Q: What does r²SCAN+D4 give for RbCsGaF5 in Pmmm?
A: The V/N is 19.9 A^3/atom.

Task: estimate the RPA@r²SCAN result for Zn3CdMg2S6 in P3m1, no. 156.
Answer: heat of formation -1.14 eV/atom